DFT results

## tetragonal Zn₃WZr₄(110) slab [P4/mmm, No. 123], 9.5 Å thick film
DFT-PBEsol results
γ_surf: 1.96 J m⁻²